{"compound": "magnesium chromium vanadium oxide MgCrVO4", "space_group": "Imma, #74", "method": "r2SCAN+U", "net magnetic moment [μB per atom]": 0.14}
{"compound": "GeN2Y3", "space_group": "P6_3/mmc, #194", "method": "DFT (r2SCAN)", "net magnetic moment [μB per atom]": 0.00}
{"compound": "Fe-Co-Al compound Fe4CoAl2", "space_group": "R-3m, #166", "method": "DFT (r2SCAN)", "net magnetic moment [μB per atom]": 1.54}
{"compound": "ordered In0.5Ga0.5N", "space_group": "I-42d, #122", "method": "DFT (r2SCAN)", "net magnetic moment [μB per atom]": 0.00}
{"compound": "α-PtZr", "method": "DFT (r2SCAN)", "net magnetic moment [μB per atom]": 0.00}
{"compound": "La2SnSe", "space_group": "I41/amd", "method": "hybrid DFT (HSE06)", "net magnetic moment [μB per atom]": 0.00}
{"compound": "A15 Zr3Au", "space_group": "Pm-3n", "method": "DFT (r2SCAN)", "net magnetic moment [μB per atom]": 0.00}
{"compound": "Gd-Cu-Al compound GdCuAl3", "space_group": "I4mm, #107", "method": "DFT (r2SCAN)", "remark": "the magnetic order is undecided", "net magnetic moment [μB per atom]": 1.42}
{"compound": "Heusler AlAu2Sc", "method": "DFT-PBEsol", "net magnetic moment [μB per atom]": 0.00}
{"compound": "scheelite-type hafnium germanate", "method": "DFT (r2SCAN)", "net magnetic moment [μB per atom]": 0.00}
{"compound": "In2SnBi2", "space_group": "C2/m", "method": "r2SCAN+rVV10", "net magnetic moment [μB per atom]": 0.00}
{"compound": "Y-Co-Ni compound YCo3Ni2", "space_group": "P6/mmm, #191", "method": "DFT (r2SCAN)", "net magnetic moment [μB per atom]": 0.96}
{"compound": "Li-Eu-Sn compound LiEuSn", "space_group": "P-6m2, #187", "method": "DFT (r2SCAN)", "remark": "the magnetic order is undecided", "net magnetic moment [μB per atom]": 0.00}
{"compound": "B2 HgMn", "method": "DFT (r2SCAN)", "net magnetic moment [μB per atom]": 0.00}
{"compound": "HgZn2Te3", "space_group": "Imm2", "method": "hybrid DFT (HSE06)", "net magnetic moment [μB per atom]": 0.00}
{"compound": "MgZrAl2", "space_group": "P4/mmm", "method": "DFT (r2SCAN)", "net magnetic moment [μB per atom]": 0.00}